Calculations on bis(2,4-dimethylpentadienyl)ruthenium adsorbed on a-Ta<sub>2</sub>O<sub>5</sub> with an OH site density of 4.7 sites/nm² (supercell area of 1.27 nm²) with HSE06-D3(BJ)//r2SCAN+rVV10 (remark: not checked against measurements; one patch of a glass that a learned potential made; the slab has a lower form) yield a non-dissociative adsorption energy (negative if bound) of -1.58 eV.
Calculations on the reaction O-H* + Hf(NMe2)4 → O-Hf(NMe2)3* + HNMe2 (Hf(NMe2)4 = tetrakis(dimethylamido)hafnium) at a full inhibitor layer of acetic acid (bound by AcOH + OH* → C2H3O2* + H2O; 3.8 per nm²), less one molecule per cell, on model ruthenium native oxide, disordered RuO<sub>2</sub> on Ru(0001), OH density 3.8 per nm² (supercell area of 1.57 nm²) with optB88-vdW//r2SCAN+rVV10 (remark: not checked against measurements; its electronic state is in doubt; one patch of a glass that a learned potential made; other bonds change too; the reference layer relaxed to a lower form) yield a reaction energy with the products still adsorbed, referenced to the separated reactants of -2.42 eV and a reaction energy from the separated reactants to the separated products of -2.59 eV.
Calculations on an In atom (with a share of the trapped electrons; neighbours O at 2.08, 2.16, 2.27 and 2.30 Å; nearest metal Ga at 2.85 Å; 1.77 Å from the defect) at an O vacancy (charge 0; the missing O was bonded to 1 In, 1 Ga and 2 Zn; nearest metals Ga at 1.7 Å, In at 1.8 Å, Zn at 1.9 Å, Zn at 2.8 Å and Zn at 2.9 Å) in In-Ga-Zn oxide (amorphous, 5:1:6 metal atomic ratio) with r2SCAN ΔSCF (remark: not checked against measurements; a learned potential made the glass) yield an indium 3d core-level binding energy minus its mean value in the film without defects of -0.73 eV.
With hybrid DFT (HSE06), we obtain for a Si dangling bond (three C back bonds) near the interface of SiO<sub>2</sub> with the polar faces of 4H-SiC (0.8 Å into the 4H-SiC from interface 1, the Si face, (0001), of 4H-SiC against SiO2, total charge 0, reaction: Si-H → bare Si + H in a nearby bond) (remark: one path at one site in one model; the bonds that change differ from those named; an end point may not be fully relaxed; the path dips below its end; a lower spin state wasn't relaxed; this method missed its lab check) an E<sub>a</sub>,rev of 1.90 eV.
With PBE0-D3(BJ)//ωB97X-D3(BJ), we obtain for gaseous HfCp2⁻ (quartet, anion of: bis(cyclopentadienyl)hafnium) (remark: more diffuse functions might bind the anion more) a relative electronic energy of the doublet state (quartet = 0) of 0.24 eV.
Calculations on an O atom (of a hydroxyl; neighbours In at 2.13 Å (which has 5 O), In at 2.19 Å (6 O); H at 0.979 Å; 0.98 Å from the defect) at interstitial H (charge +1; as a hydroxyl; nearest metals Zn at 2.3 Å, In at 2.5 Å, In at 2.6 Å, Ga at 2.8 Å and Zn at 3.0 Å) in InGaZnO<sub>4</sub> in the amorphous phase (broadened by 1 eV, energy scale aligned to the experimental peak of ZnO) with r2SCAN with a full core hole (remark: not checked against measurements; a learned potential made the glass) yield an O K-edge absorption cross section at the 1st of 2 peaks of 1.31 Mb and an oxygen K-edge photoabsorption cross section at peak 2 of 2 of 0.86 Mb.
With r2SCAN+rVV10, we obtain for one He atom in Si<sub>4</sub>O<sub>5</sub>N<sub>2</sub> glass (remark: not checked against measurements; a learned potential made the glass) an energy barrier for permeation from the gas phase to the highest saddle point on the most favourable path through the glass, median across 5 simulation cells of 0.37 eV, a gas permeation activation barrier with zero-point vibrational energy (free gas to the highest point on the easiest path through the amorphous matrix, median for 5 cells) of 0.42 eV, a median migration energy E<sub>m</sub> of 5 model cells (deepest site to the peak of the lowest-barrier path across the glass) of 0.41 eV and a ZPVE-corrected diffusion energy barrier (top of the easiest percolation path through the glass, lowest-energy site taken as zero, median over 5 cells) of 0.45 eV.
With HSE06-D3(BJ)//r2SCAN+rVV10, we obtain for the reaction Hf(NMe2)2* + F* + HNMe2(g) → Hf(NMe2)3* + HF(g) at a top Hf atom (originally bonded to 5 F and 1 O) on a-HfO<sub>2</sub> with 6.7 F/nm² (cell area 1.19 nm²) (remark: not checked against measurements; one patch of a glass that a learned potential made; the surface is metastable, as it has a lower form) an energy change on ligand uptake of 1.26 eV.
With hybrid DFT (HSE06), we obtain for a substitutional nitrogen impurity (N_O) in amorphous In-Ga-Zn-O of composition In:Ga:Zn = 2:1:2 (O position with first-shell Zn at 1.93, 1.93 Å and In at 2.16, 2.22 Å in the undefected host, E<sub>F</sub> at the CB minimum, (1/2)N<sub>2</sub> and (1/2)O<sub>2</sub> as energy references) (remark: a learned potential made the glass; not checked against measurements, and a related check on crystals missed; a single hole may be bound too weakly; one site in one model) an energy of formation for charge state 0 of 4.98 eV.
Calculations on the reaction P-O + NH3 → P-NH2 + H-O of one molecule with one P-O bond in phosphosilicate glass (PSG) with P:Si = 1:8 (Si<sub>32</sub>P<sub>4</sub>O<sub>74</sub> model) (unreacted molecule beside a typical bond of length 1.55 Å, where the P under attack has 4 O neighbors and the departing O has 1 P and 1 Si, at 147° to the bond) with r2SCAN+rVV10 (remark: the glass is a bond-switching model) yield an internuclear distance r between the attacked phosphorus and the leaving oxygen of 1.55 Å, a d(P–N) between the attacked atom and the N from the molecule of 4.30 Å, a distance between the attacking molecule's nitrogen and the transferring hydrogen of 1.02 Å and a distance d(O–H) between the leaving and transferred atoms of 3.56 Å.
With HSE06 ΔSCF on r2SCAN geometries, we obtain for the N–vacancy complex (N<sub>O</sub>–V<sub>O</sub>) in cubic yttrium sesquioxide (Ia-3, #206) (charge +1, atom: N with 4 Y at 2.17 to 2.47 Å, part of the defect) (remark: such values missed their lab check) a N 1s core-level binding energy shift relative to substitutional N on the O site in charge state -1 of 0.89 eV.
Calculations on the polar Pca2₁ phase of HfO<sub>2</sub> with 6.25 cat.% Te (0 GPa, Hf<sub>30</sub>Te<sub>2</sub>O<sub>64</sub> quasirandom supercell, single configuration) with DFT (PBEsol) (remark: not checked against measurements) yield a direction-averaged optical permittivity of 5.31.
With rev-vdW-DF2, we obtain for HfCp2Me2 adsorbed on bare Co(0001) (molecular adsorbate, areal density 1.19 nm⁻²) (remark: the same calculation in r2SCAN+rVV10 missed its lab check) an E<sub>slab</sub>+ads − E<sub>slab</sub> − E<sub>ads</sub>,free of -1.02 eV.
Calculations on layered hexagonal (held flat) Al0.67Sc0.33N with Lu on 2.08% of the cation sites (stress-free, one quasi-random Al31Sc16LuN48 cell) with DFT (LDA) (remark: not checked against measurements) yield an a lattice parameter of 3.421 Å and a c-axis lattice constant of 4.238 Å.
Calculations on the gas-phase reaction GeMe2(NH2)2 → GeMe2(NH2) + NH2 with a collision-limit estimate on PBE0-D3(BJ) (remark: not checked against measurements) yield a common logarithm of an upper bound on the high-pressure-limit rate constant in s⁻¹ at 200 °C of -20.1, a common logarithm of an upper bound on the high-pressure-limit rate constant in s⁻¹ at 300 °C of -13.3 and a common logarithm of an upper bound on the high-pressure-limit rate constant in s⁻¹ at 400 °C of -8.6.
Calculations on the second transition state in the aqueous cleavage of the Si-O bond of Si(OSiH3)(OH)2-OSiH3 (a cluster model of SiO2) by NH2OH (by its O) (3 further explicit waters, etchant at 1 mol/L, associative path; at this point: Si-O breaks) with ωB97M-V/SMD//B3LYP-D4 yield a Si–O(leaving group) Wiberg bond index of 0.21, a q<sub>IAO</sub>(central Si) of 1.89 e and a leaving O atom charge (IAO) of -1.03 e.